DFT results

crystal  theory  remark  energy barrier for an adatom at the upper step edge to hop down to the lower terrace [eV]  descent saddle-point energy for the exchange mechanism, relative to the upper-edge adsorption site [eV]
isolated Fe adatom at the A-type step (square microfacet) of Zn(0001)  PBEsol  the same calculation in r2SCAN+rVV10 missed its lab check on barriers; the adatom is metastable, as it's lower once it enters or rearranges the surface; it may sink or react before it hops; probably depends on the cell's size  0.331  0.000